## tetragonal Ga5P4As (space group I-4m2)
GFN1-xTB (tight binding) results
lowest zone-center optical phonon frequency (negative if imaginary): 60.48 cm^-1

## cubic CsBiO3 (space group Pm-3m)
PET-OMAD-S (machine-learned potential) results
lowest zone-center optical phonon frequency (negative if imaginary): 90.48 cm^-1

## ThZr2O6 (space group C2/m)
PBEsol results
lowest zone-center optical phonon frequency (negative if imaginary): 107.5 cm^-1
mean electronic dielectric constant ε∞: 4.529
orientationally averaged refractive index in the long-wavelength limit: 2.128

## K4Br3Cl (space group Im-3m)
r2SCAN+D4 results
lowest zone-center optical phonon frequency (negative if imaginary): 40.92 cm^-1
mean electronic dielectric constant ε∞: 2.685
orientationally averaged refractive index in the long-wavelength limit: 1.639
signed birefringence (nε − nω): 0.000

## tetragonal In2AsSb (space group P-4m2)
PBEsol results
lowest zone-center optical phonon frequency (negative if imaginary): 41.51 cm^-1

## MoS2, two-dimensional structure, -0.8% equibiaxial in-plane strain
REBO (force field) results
lowest zone-center optical phonon frequency (negative if imaginary): 282.7 cm^-1

## orthorhombic Pb2TiHfO6 (space group Amm2)
PBEsol results
lowest zone-center optical phonon frequency (negative if imaginary): -70.72 cm^-1
mean electronic dielectric constant ε∞: 6.700
orientationally averaged refractive index in the long-wavelength limit: 2.588

## SnSi7 (space group P-43m), +1% biaxial strain in the (001) plane
PET-OMAD-S (machine-learned potential) results
lowest zone-center optical phonon frequency (negative if imaginary): 85.07 cm^-1

## tetragonal La2ScYO6 (space group P4/mmm)
PET-OMat-S (machine-learned potential) results
lowest zone-center optical phonon frequency (negative if imaginary): -254.0 cm^-1

## Nb2CAl MAX phase (space group P63/mmc)
r2SCAN results
lowest zone-center optical phonon frequency (negative if imaginary): 85.52 cm^-1

## wurtzite AlN, cell parameters taken from GaN
PET-MAD-S 1.6+D3(BJ) (machine-learned potential) results
lowest zone-center optical phonon frequency (negative if imaginary): 245.1 cm^-1

## trigonal CdHgSe2 (space group P3m1), uniaxial strain ε = -1.2% along [1-100]
PBE results
lowest zone-center optical phonon frequency (negative if imaginary): 26.87 cm^-1